Calculations on the [0-11] step (for a miscut toward (100)) on the (211) surface of Mo (Im-3m, No. 229) (unreconstructed monolayer-high step modeled by a (833) vicinal slab with 9.9 Å terraces, at the Mo site having 13 neighbors within a radius of 3.25 Å) with GGA-PBEsol yield an atomic shift from the bulk-truncated position perpendicular to the vicinal plane (positive toward the vacuum) of 0.06 Å, a mean signed deviation of bond lengths from their bulk values of -0.4 % and a centre of gravity of the occupied d states referenced to the Fermi energy of -2.84 eV.
Calculations on a β-Ga2O3 film (C2/m phase, (010) orientation, free-standing, 10 cation layers) (hkl in the 12.2 × 3.0 × 5.8 Å cell setting, 4 H2O/69 Å² adsorbed on each face) with r2SCAN+rVV10 (remark: not checked against measurements) yield a cation layer 1–2 spacing (surface layer = 1, avg. of both sides) of 1.498 Å, a cation layer 2–3 spacing (surface layer = 1, avg. of both sides) of 1.526 Å, a cation layer 3–4 spacing (surface layer = 1, avg. of both sides) of 1.527 Å, a cation layer 4–5 spacing (surface layer = 1, avg. of both sides) of 1.514 Å and a cation layer 5–6 spacing (surface layer = 1, avg. of both sides) of 1.526 Å.
With harmonic transition-state theory on r2SCAN+rVV10//rev-vdW-DF2, we obtain for the reaction CNH2* → CNH* + H* on Ni/Si-terminated NiSi(111) (remark: the same calculation in rev-vdW-DF2 missed its lab check on barriers) a log10(kf/s⁻¹) at 200 °C of 5.9, a log10(kf/s⁻¹) at 300 °C of 7.2, a log10(kf/s⁻¹) at 400 °C of 8.1 and a lg(k_rev/s⁻¹) at 300 °C, site-normalised, unit coverages of 3.1.
With harmonic transition-state theory on r2SCAN+rVV10//rev-vdW-DF2, we obtain for the surface reaction CH3C(C)CH2_ads → CH3C(C)CH_ads + H_ads on single-crystal Ru(10-11) (remark: the same calculation in rev-vdW-DF2 missed its lab check on barriers) a log10(kf/s⁻¹) at 200 °C of 11.1, a log10(kf/s⁻¹) at 300 °C of 11.5, a log10(kf/s⁻¹) at 400 °C of 11.8 and a lg(k_rev/s⁻¹) at 300 °C, site-normalised, unit coverages of 5.4.
Calculations on Heusler Cu2TiAl with LAK (remark: not checked against measurements) yield a ρ₀λ figure of merit in the constant-mean-free-path approximation of 11.5 ×10⁻¹⁶ Ω m².
Calculations on the reaction Ti(CH3CH(CH3)O)4(NH)* + H* → Ti(CH3CH(CH3)O)3(NH)* + CH3CH(CH3)OH* on N/Ti-terminated TiN(100) with r2SCAN+rVV10//rev-vdW-DF2 (remark: the same calculation in rev-vdW-DF2 missed its lab check; the saddle is only one stage's, and another may be higher; DFT didn't follow the whole path) yield an activation barrier with respect to the separately adsorbed reactants of 1.15 eV.
Calculations on In-doped ZnO (P63mc, 6.25% of Zn sites substituted, 2.6×10²¹ cm⁻³) (regularly spaced neutral dopants, constrained to the pristine r2SCAN cell, no SO coupling) with HSE06 on r2SCAN geometries (remark: not checked against measurements) yield a carrier group velocity at the Fermi surface divided by that of the pristine host band, corrected for the array's zone folding of 1.01, an unfolded spectral weight at the Fermi level of 87 %, a relative In weight in the band's Fermi-surface states of 15 % and a site-projected band weight at the Fermi surface (replaced atom, before doping) of 2.7 %.
With RPBE on r2SCAN+rVV10 geometries, we obtain for one Ir atom on suspended single-layer 1H-WS2 with a pair of neighbouring V_S in the upper face (remark: the same calculation in r2SCAN+rVV10 missed its lab check) a binding energy at the most stable site, relative to the free atom (positive = bound) of 4.75 eV and an energy relative to an adatom on the pristine sheet at its deepest site of -2.69 eV.
Calculations on an O atom (bonded to 4 In; 3.99 Å from the defect) at an O vacancy holding one H (charge +1; as H on metal; the missing O was bonded to 4 In; nearest metals In at 2.2 Å, In at 2.3 Å, In at 2.5 Å, In at 2.7 Å and Zn at 2.9 Å) in indium zinc oxide (amorphous, 5 In per 1 Zn) with LAK on r2SCAN geometries (remark: such values missed their lab check; a learned potential made the glass) yield a ¹⁷O quadrupole coupling constant (C_Q) of 1.45 MHz.
Calculations on an O atom (bonded to 2 Ga and 1 Zn; 2.93 Å from the defect) at interstitial H (charge -1; as H on metal; nearest metals Ga at 1.6 Å, Zn at 2.0 Å, Ga at 2.8 Å, In at 3.0 Å and Ga at 3.3 Å) in amorphous-phase InGaZnO4 with r²SCAN (remark: such values missed their lab check; a learned potential made the glass; usually not the lowest form at this charge; includes a lasting rearrangement of the glass; the sign means little, as η is near 1) yield a ¹⁷O quadrupole coupling constant (C_Q) of -4.12 MHz and an electric field gradient asymmetry parameter of 0.98.
With r²SCAN, we obtain for an extra Li atom in amorphous InGaZnO4 (charge +1, mean over cells) (remark: a learned potential made the glass) a Q_Bader(Li) at the initial minimum of the migration path of 0.90 e, an initial-state total magnetic moment for migration of 0 μB, a NN distance of Li (initial state, IS, of the migration path) of 1.89 Å and a host strain energy at the start of the migration path of 0.78 eV.
Calculations on a suspended 0.48 nm diameter [2-1-10]-oriented nanowire of NbSi2 (P6222, No. 180) (6 atoms per unit cell, composition Nb2Si4) with RPBE on rescaled r2SCAN geometries (remark: partly reconstructed from the ideal cut) yield a broadened density of states at the Fermi level (EF in the band gap) of 0.103 states/(eV atom).
Calculations on the reaction Mo(CO)6 → Mo(CO)6* (between the inhibitors) at a full inhibitor layer of bis(dimethylamino)dimethylsilane (bound by SiMe2(NMe2)2 → SiC4H12N* + C2H6N*; 1.3 per nm²) on clean (110) facet of W (cell footprint 1.48 nm², gas pressure set to 10 Pa) with transition-state theory on rev-vdW-DF2//r2SCAN+rVV10 (remark: not checked against measurements; from a constrained structure, not a true saddle; the inhibitors move aside, over an unknown barrier; the top may be a constrained point on the way into the layer; with estimated vibrations) yield a log10 of the net rate per site in s⁻¹ at 150 °C, for this reaction in the absence of competing ones of -3.5, a log10 of the net rate per site in s⁻¹ at 250 °C, for this reaction in the absence of competing ones of -3.3 and a log10 of the net rate per site in s⁻¹ at 350 °C, for this reaction in the absence of competing ones of -3.1.
Calculations on gaseous LaCl3(PH3) (name: trichloro(phosphine)lanthanum) with ωB97M-V//ωB97X-D3(BJ) (remark: not checked against measurements) yield a vertical ionisation energy (VIE) of 10.84 eV, an AIE of 9.30 eV, a vertical electron affinity EA_v of 0.39 eV, an adiabatic electron affinity EA_ad of 0.96 eV and a vertical detachment energy (VDE) of the anion of 1.27 eV.
Calculations on the WS2⁻ + O dissociation channel of electron attachment to an isolated WOS2 molecule with B2GP-PLYP-D3(BJ)//ωB97X-D3(BJ) (remark: not checked against measurements) yield a thermodynamic threshold energy at 0 K of 4.50 eV.
With r2SCAN+rVV10, we obtain for monoclinic (P21/c) HfO2 with Er on 6.25% of the cation sites and compensating vacancies on 1.56% of the O sites (clamped to the polar phase's (001) plane at 0% biaxial strain, in its own lowest orientation, one quasi-random Hf30Er2O63 cell) a calculated density of 10.101 g cm⁻³ and an ω_eff of the polar phonons of 345 1/cm.
With HSE06 on r2SCAN geometries, we obtain for a Zn atom (bonded to 4 O at 1.93 to 2.04 Å) in amorphous In-Ga-Zn oxide (In:Ga:Zn = 1:3:6) (defect-free, quenched sample 1) (remark: such values missed their lab check; a learned potential made the glass) a zinc-67 quadrupolar coupling C_Q of -15.5 MHz.
With ωB97X-D3(BJ), we obtain for gaseous ZnEtI⁺ (doublet, cation of: ethyliodozinc) a Zn(center)–C(ligand) distance of 2.152 Å, a Zn–I interatomic distance of 2.366 Å and a ∠C–Zn–I of 178 degrees.
Calculations on 2H-MoS2:P (P63/mmc, 6.25% S-site substitution, [P] = 2.3×10²¹ cm⁻³) (layered bulk, neutral dopants in a periodic supercell, undoped r2SCAN+rVV10 lattice parameters, without SOC) with LAK on r2SCAN+rVV10 geometries (remark: not checked against measurements) yield a rigid-band EV − EF of the undoped host at the same hole density of 0.719 eV and a D(EF) for rigid bands of the pure host at matched hole density of 8e+21 per eV per cm³.
Calculations on a single substitutional Sb impurity in the surface plane of Nb(110) with r2SCAN+rVV10 on rescaled rev-vdW-DF2 geometries (remark: the same calculation in rev-vdW-DF2 missed its lab check on pure metals) yield a substitution energy of Sb for Nb (Sb referenced to gas-phase SbH3 minus 3/2 H2, Nb to solid Nb) of -3.73 eV and an E_segr from a like site at 4.6 Å depth to this site (negative if exothermic) of -1.20 eV.
Calculations on interstitial H in a non-crystalline In-Ga-Zn mixed oxide (In:Ga:Zn = 2:1:2 by moles of metal) (charge state q = -1, hydroxyl with r(O–Zn) = 2.04, 2.08 Å, r(O–In) = 2.26 Å and r(H···O) = 1.64 Å to the next O) with r²SCAN (remark: a learned potential made the glass; this method's wavenumbers just missed their lab check) yield an O-H stretching mode frequency (harmonic) of 3204 1/cm, a R_O-H of 0.989 Å and a H Bader charge of 0.62 e.
Calculations on the hydrogen–palladium complex (H_i–Pd_Si) in Si (charge 0, spin 1/2, about C1 symmetry, nucleus: Si with 4 Si at 2.35 to 2.36 Å, 3.83 Å from the atom with the most spin) with PBEsol on HSE06 geometries yield a ∫(ρ↑ − ρ↓) dV over the atom's Voronoi cell of 0.027 electrons.
Calculations on the coincidence interface of Si-terminated CoSi2(111) with N-terminated WC-type TaN(0001) (coincidence-site match of 7:12 surface cells, θ = 10.9°, TaN strain -2.2%, -2.2%) with r²SCAN (remark: not checked against measurements; an idealized interface; a lower structure may exist; the clean interface may be only metastable) yield a work of separation for cleavage within the CoSi2, with its interfacial layer left attached of 3.07 J/m².
Calculations on C penetration into stepped Ir(211) (θ_C = 1.4 atoms/nm², lowest surface minimum → lowest subsurface minimum ≤ 2.15 Å deep) with RPBE + harmonic transition-state theory on rescaled rev-vdW-DF2 geometries and vibrations yield a log₁₀(k/s⁻¹) at 200 °C of 0.4, a log₁₀(k/s⁻¹) at 300 °C of 2.6 and a log₁₀(k/s⁻¹) at 400 °C of 4.2.